First-principles data

A Bᵢ⁰ center in ZrSi₂ [Cmcm] (30-atom cell, Si-rich) was studied in DFT-LDA (remark: doubtful: it includes the strain energy of another functional's geometry), where its formation energy equals 2.35 eV.
The (110) face of Ti₂CN [P4/mmm] (12.9 Å film) was studied in rev-vdW-DF2, where its density of states within about 0.2 eV of the Fermi level equals 0.323 states/eV per atom.